Calculations on tetragonal CsFH2KNa (I4mm) with r²SCAN yield a density ρ of 2.644 g/cm3, a mean NN distance of 2.472 Å, a mean interatomic distance between sodium and its 5 nearest neighbouring atoms of 2.300 Å and a mean interatomic distance between potassium and its 5 nearest neighbouring atoms of 2.619 Å.
With r²SCAN, we obtain for hexagonal iridium boride (IrB2) (P6_3/mmc) a density ρ of 12.46 g/cm3, a mean NN distance of 2.027 Å, a unit-cell parameter a of 3.061 Å, a c of 7.022 Å and an avg. NN distance at the Ir site (8 neighbors) of 2.206 Å.
With r²SCAN, we obtain for Ba3CdO4 (Cmmm) a density ρ of 6.268 g/cm3, a unit-cell parameter a of 7.654 Å, a unit-cell edge length b of 10.32 Å, a c of 3.946 Å and an avg. NN distance at the Cd site (6 neighbors) of 2.643 Å.
With r²SCAN, we obtain for hexagonal potassium selenide (KSe) (P-6m2) a density ρ of 2.819 g/cm3, a mean NN distance of 2.899 Å, a unit-cell parameter a of 5.218 Å, a c of 5.898 Å and an avg. NN distance at the K site (6 neighbors) of 3.362 Å.
Calculations on hexagonal vanadium palladium germanide (VPdGe) (P-62m) with r²SCAN (remark: not the ground state) yield a density ρ of 8.376 g/cm3, a mean NN distance of 2.537 Å, a unit-cell parameter a of 6.407 Å, a c of 3.848 Å and an avg. NN distance at the V site (11 neighbors) of 2.856 Å.
Calculations on orthorhombic intermetallic Nb2PtAl3 (Cmmm) with r²SCAN yield a density ρ of 8.040 g/cm3, a mean NN distance of 2.707 Å, a unit-cell parameter a of 3.631 Å, a unit-cell edge length b of 12.26 Å, a c of 4.284 Å and an avg. NN distance at the Nb site (12 neighbors) of 2.841 Å.
With r²SCAN, we obtain for Sc3AuGa2 (P4/mmm) a density ρ of 6.875 g/cm3, a mean NN distance of 2.907 Å, a unit-cell parameter a of 3.382 Å, a c of 9.951 Å and an avg. NN distance at the Au site (8 neighbors) of 2.918 Å.
As measured, CoLaO3 (R-3c) has a density of 7280 kg/m³ (298 K, from lattice constants) and a = 5.446, c = 13.21 Å (rhombohedral perovskite, powder, from acetate gel, fired at 600 C, XRD). Calculations on rhombohedral CoLaO3 with r²SCAN yield a density ρ of 7.415 g/cm3, a mean NN distance of 2.023 Å, a unit-cell parameter a of 5.423 Å, a c of 12.97 Å and an avg. NN distance at the Co site (6 neighbors) of 1.926 Å.
Calculations on cubic intermetallic TiIr7 (Fm-3m) (-2% (001) biaxial strain) with r²SCAN yield a density ρ of 20.83 g/cm3, a mean NN distance of 2.665 Å, a shortest Ir nearest-neighbour distance of 2.665 Å, a longest Ir bond length in the first coordination shell of 2.715 Å and an out-of-plane strain ε⊥ for the (001) orientation of 1.626 %.
With r²SCAN, we obtain for monoclinic ordered ZrTe0.75Se0.25 (C2) a density ρ of 7.355 g/cm3, a mean NN distance of 2.851 Å, a unit-cell parameter a of 5.341 Å, a unit-cell edge length b of 13.10 Å, a c of 5.338 Å and an angle β between the conventional lattice vectors a and c of 90.18 deg.
Calculations on tetragonal intermetallic Co2NiRu5 (I4/mmm) with r²SCAN yield a density ρ of 11.30 g/cm3, a mean NN distance of 2.557 Å, a unit-cell parameter a of 3.714 Å, a c of 14.52 Å, a mean interatomic distance between nickel and its 12 nearest neighbouring atoms of 2.631 Å and a mean interatomic distance between ruthenium and its 12 nearest neighbouring atoms of 2.612 Å.
Calculations on monoclinic ordered TiPtS3.5Te0.5 (Cm) with r²SCAN yield a density ρ of 5.630 g/cm3, a mean NN distance of 2.384 Å, a unit-cell parameter a of 11.52 Å, a unit-cell edge length b of 7.502 Å, a c of 6.925 Å and an angle β between the conventional lattice vectors a and c of 124.3 deg.
Calculations on TiAlO3 (R-3) with r²SCAN yield a density ρ of 4.287 g/cm3, a mean NN distance of 1.886 Å, a unit-cell parameter a of 4.895 Å, a c of 13.76 Å and an avg. NN distance at the Al site (6 neighbors) of 1.916 Å.
With r²SCAN, we obtain for monoclinic Al4N3P (Cm) a density ρ of 3.012 g/cm3, a mean NN distance of 1.948 Å, a unit-cell parameter a of 10.88 Å, a unit-cell edge length b of 3.273 Å, a c of 5.696 Å and an angle β between the conventional lattice vectors a and c of 100.5 deg.
With r²SCAN, we obtain for tetragonal gold gallium aluminum arsenide (AuGa2AlAs4) (I-42m) a density ρ of 5.948 g/cm3, a mean NN distance of 2.458 Å, a unit-cell parameter a of 5.575 Å, a c of 11.91 Å and an avg. NN distance at the Au site (4 neighbors) of 2.520 Å.
Calculations on tetragonal ClF5Si2 (I4mm) with GGA-PBEsol yield a density ρ of 1.853 g/cm3, a unit-cell parameter a of 5.531 Å and an avg. NN distance at the Si site (5 neighbors) of 1.951 Å.
With r²SCAN+D3(BJ), we obtain for tetragonal tungsten sulfide (W2S) (P4/nmm) a density ρ of 13.65 g/cm3, a mean NN distance of 2.557 Å, a unit-cell parameter a of 3.148 Å, a c of 9.814 Å and a mean first-shell distance ⟨R⟩ for the W site of 2.792 Å.
With r²SCAN, we obtain for cubic intermetallic PdIn2 (Fm-3m) a density ρ of 8.502 g/cm3, a mean NN distance of 2.773 Å, a unit-cell parameter a of 6.403 Å and an avg. NN distance at the In site (4 neighbors) of 2.773 Å.
With r²SCAN, we obtain for cubic ordered Sr0.5Ba0.5 (Pm-3m) a density ρ of 3.067 g/cm3, a mean NN distance of 4.293 Å, a unit-cell parameter a of 4.957 Å and an avg. NN distance at the Ba site (8 neighbors) of 4.293 Å.
With r²SCAN, we obtain for Mg2Zn3CdO6 (P1) a density ρ of 5.035 g/cm3, a mean NN distance of 1.981 Å, a unit-cell parameter a of 5.673 Å, a unit-cell edge length b of 5.679 Å, a c of 5.682 Å and a mean interatomic distance between zinc and its 4 nearest neighbouring atoms of 1.984 Å.
With r²SCAN, we obtain for triclinic Ag2HgPbS2SeTe (P1) a density ρ of 6.544 g/cm3, a mean NN distance of 2.584 Å, a unit-cell parameter a of 6.042 Å, a unit-cell edge length b of 6.102 Å, a c of 7.472 Å and an avg. NN distance at the Pb site (4 neighbors) of 2.682 Å.
With r²SCAN, we obtain for tetragonal BGaLi2S4 (I-4) a density ρ of 2.654 g/cm3, a mean NN distance of 2.107 Å, a unit-cell parameter a of 5.475 Å, a c of 9.297 Å and an avg. NN distance at the Li site (4 neighbors) of 2.434 Å.
Calculations on tetragonal intermetallic TaTi2Mo5 (I4/mmm) with r²SCAN yield a density ρ of 9.894 g/cm3, a mean NN distance of 2.742 Å, a unit-cell parameter a of 6.338 Å, a c of 6.320 Å and an avg. NN distance at the Ti site (8 neighbors) of 2.742 Å.
With r²SCAN, we obtain for monoclinic ordered Sn0.5Ge0.5Si4C (Cm) a density ρ of 3.389 g/cm3, a mean NN distance of 2.161 Å, a unit-cell parameter a of 19.49 Å, a unit-cell edge length b of 3.650 Å, a c of 6.418 Å and an angle β between the conventional lattice vectors a and c of 109.2 deg.